Computed values

Formula  Space group  Method  Remark  G_Hill [GPa]  VRH Young's modulus [GPa]  νH  Polycrystalline P-wave velocity [km/s]  Isotropic aggregate VS [km/s]  Debye temperature (elastic) [K]
Ti2Cr  Cmcm  HSE06  doubtful: the cell is unstable against strain in DFT  41.40  113.3  0.368  6.043  2.762  375.3